[DFT (PBEsol)] TiNbRu2 (P4/mmm), (110) surface, 8.6 Å film: WF = 4.54 eV
[DFT (PBEsol)] rutile vanadium(IV) oxide (P42/mnm), (100) facet, 6.8 Å film: WF = 5.68 eV [experiment: VO2 (P21/c): work function 4.81 eV]
[DFT (PBE)] CaF2-type cobalt disilicide, (110) facet, 3.8 Å film: WF = 4.80 eV [experiment: CoSi2 (Fm-3m): work function 4.62 eV (polycrystal)]
[DFT (PBE)] MoSi2-type ZnTi2, (110) facet, 4.3 Å film: WF = 4.13 eV
[DFT (PBE)] CoVSi (F-43m), (110) facet, 5.7 Å film: WF = 4.42 eV
[DFT (PBEsol)] tungsten diphosphide (Cmc21), (010) facet, 22.4 Å film: WF = 4.97 eV
[DFT (PBE)] NbTaC2 (P-6m2), (11-20) facet, 4.6 Å film: WF = 3.93 eV
[DFT (PBEsol)] WMoN2 (P-6m2), (11-20) facet, 7.1 Å film: WF = 4.52 eV
[DFT (PBEsol)] TaSi2 (I4/mmm), (100) surface, 9.8 Å film: WF = 4.68 eV [experiment: TaSi2 (P6222): work function 4.71 eV (298 K)]
[DFT (PBE)] orthorhombic platinum monosilicide, (001) facet, 9.0 Å film: WF = 4.80 eV [experiment: PtSi (Pnma): work function 5.4 eV (300 K)]
[r2SCAN meta-GGA] manganese bismuthide, film with its surfaces parallel to the (10-10) planes, about 11 Å thick, with As for the outermost Bi: WF = 4.58 eV
[r2SCAN meta-GGA] SnHfS2Se2 (Pm), freestanding sheet, 1 layer (remark: doubtful): WF = 6.12 eV
[r2SCAN meta-GGA] ZrTi2O (Cmmm), (100) surface, 7.0 Å film: WF = 3.92 eV
[DFT (PBE)] Sr2MnO4, (001) film, about 12 Å thick (remark: not the ground state; doubtful): WF = 3.32 eV
[RPBE] manganese aluminum germanide, film with its surfaces parallel to the (100) planes, about 8 Å thick, with Cr for the outermost Mn: WF = 4.14 eV
[DFT (PBE)] YB2C2 (P4/mbm), (101) facet, 7.3 Å film: WF = 3.44 eV